DFT results

Calculations on HgZn3S3Te(11-20) surface (P3m1) (10.0 Å film) with HSE06 yield a calculated band gap of 1.9 eV.
Calculations on ScCr5 intermetallic (C2/m) with r2SCAN yield a calculated band gap of 0.0 eV.
With HSE06, we obtain for the (110) surface of YRhPdZn (F-43m) (4.5 Å film) a calculated band gap of 0.0 eV.
Calculations on a (11-20)-oriented surface of Ni2AgIn2 intermetallic (P3m1) (8.6 Å film) with HSEsol yield a calculated band gap of 0.0 eV.
Calculations on the strontium indium aluminum silicide Sr3InAlSi2 (Imm2) with PBEsol yield a calculated band gap of 0.0 eV.
Calculations on Ga4NAs2Sb(1 0 0) surface (I-42m) (13.8 Å film) with HSE12 yield a calculated band gap of 0.0 eV.
With HSE06, we obtain for Ca2MgAsSb(1 0 0) surface (Cmc21) (8.8 Å film) a calculated band gap of 1.2 eV.
With PBEsol, we obtain for a (11-20)-oriented surface of scandium tin bismuth nitride Sc4SnBiN2 (P-6m2) (6.6 Å film) a calculated band gap of 0.0 eV.
Calculations on YSeF (P63/mmc) with HISS yield a calculated band gap of 3.1 eV.
Calculations on Al5As2Sb3(0 1 0) surface (Cm) (6.3 Å film) with rev-vdW-DF2 yield a calculated band gap of 0.2 eV.
Calculations on the calcium lead bromide Ca2PbBr6 (P-31m) with GW (G0W0@r²SCAN) yield a calculated band gap of 5.4 eV.
With HISS+SOC, we obtain for the strontium lead selenide Sr4PbSe5 (I4/m) a calculated band gap of 2.4 eV.
Calculations on a (0 0 1)-oriented surface of zirconium cobalt germanide Zr3CoGe2 (Pnma) (5.2 Å film) with HSE06 yield a calculated band gap of 0.0 eV.
Calculations on the zirconium nickel silicide ZrNiSi (P4/nmm) with HSE06 yield a calculated band gap of 0.0 eV.
Calculations on a (1 0 0)-oriented surface of platinum palladium antimonide Pt4Pd3Sb (I4/mmm) (6.0 Å film) with HSE06 yield a calculated band gap of 0.0 eV.
With LDA, we obtain for a (1 0 0)-oriented surface of BaPd2Ag4 intermetallic (I4/mmm) (7.0 Å film) a calculated band gap of 0.0 eV.
With LDA, we obtain for the (11-20) surface of NaIrS2 (P-3m1) (5.4 Å film) a calculated band gap of 0.0 eV.
Calculations on a (1 0 0)-oriented surface of strontium iridium nickel antimonide SrIrNiSb2 (P4/nmm) (9.1 Å film) with HISS yield a calculated band gap of 0.0 eV.
Calculations on the strontium magnesium titanium oxide SrMg2Ti2O7 (Cm) with mBJ yield a calculated band gap of 2.0 eV.
Calculations on a (0 1 0)-oriented surface of scandium gallium nitride Sc3GaN4 (C2/m) (6.2 Å film) with HSE06 yield a calculated band gap of 2.6 eV.
With r2SCAN, we obtain for a (1 1 0)-oriented surface of TiMnFePt intermetallic (F-43m) (6.4 Å film) (remark: doubtful) a calculated band gap of 0.0 eV.
Calculations on Pd8AgZn2 intermetallic (Immm) with r²SCAN+SOC yield a calculated band gap of 0.0 eV.
Calculations on a (1 1 0)-oriented surface of Ti4RuAg intermetallic (P4/mmm) (8.5 Å film) with r²SCAN+D3(BJ)-ATM yield a calculated band gap of 0.0 eV.
Calculations on the strontium tin lead sulfide Sr4SnPbS6 (C2) with HSE06 yield a calculated band gap of 2.8 eV.
With HSE06, we obtain for the cesium gold hydride CsAuH3 (I4/mmm) a calculated band gap of 3.8 eV.
Calculations on a thin film exposing the (100) face of scandium telluride Sc2Te (about 8 Å thick, with Al for the outermost Sc) with HSE06 yield a calculated band gap of 0.0 eV.
Calculations on a (0 0 1)-oriented surface of cobalt vanadium oxide CoVO4 (C2/m) (17.8 Å film) with HSE06 yield a calculated band gap of 2.6 eV.
With SOGGA, we obtain for a (1 1 0)-oriented surface of CaPb intermetallic (P4/mmm) (10.1 Å film) a calculated band gap of 0.0 eV.
With HSE03, we obtain for a nanosheet of niobium cobalt telluride NbCoTe2 (P3m1) (2 layers) (remark: doubtful: the run may have ended in a false, metastable or unconverged electronic or spin state) a calculated band gap of 0.2 eV.
With HSE06, we obtain for the (11-20) surface of rhombohedral BaBiO3 (R-3) (6.2 Å film) a calculated band gap of 2.0 eV.
With PBEsol, we obtain for a (1 1 0)-oriented surface of indium sulfide In5S7 (C2/m) (10.8 Å film) a calculated band gap of 0.0 eV.
With HISS+SOC, we obtain for the (10-10) surface of Sc3Pd2Zn3 (P-62m) (11.9 Å film) a calculated band gap of 0.0 eV.